First-principles data

TaMo3Se4Te4 [#8], neutral Mo vacancy defect (site 1 of 3), 24-atom host supercell / rVV10 / near-Fermi-level density of states (DOS, window half-width ≈ 0.4 eV): 0.562 states/eV per atom
TiTaMo4 [Cmmm], (010) surface, 19.1 Å film / r²SCAN+SOC / workfunction: 3.91 eV
copper cobalt chromium sulfide (CuCoCr4S8) [#216] / r2SCAN / near-Fermi-level density of states (DOS, window half-width ≈ 0.4 eV): 0.282 states/eV per atom / spin polarization ratio near the Fermi energy: 82.44 % / largest atomic spin magnetic moment: 2.886 μ_B
intermetallic Zr2Sn(100) slab [#129], film thickness 10.2 Å / r2SCAN / workfunction: 3.77 eV
Na2SO3 [#147], substitutional F impurity at the O site, sublattice concentration 1/18 / HSE06 / unit-cell edge length a: 5.485 Å / c-axis length: 6.198 Å / mean dopant–nearest-neighbour distance: 2.129 Å / ΔV_atom/V_atom: 1.703 %
ordered Hf0.5Ti0.5N [#166] / PBEsol / calculated E_gap: 0.00 eV
Nb4B2SnS(11-20) slab [#187], film thickness 6.6 Å / r2SCAN / calculated E_gap: 0.00 eV
InGaO3 II, substitutional Ca impurity at the In site, sublattice concentration 1/6 / r2SCAN / substitution energy E_sub: -0.70 eV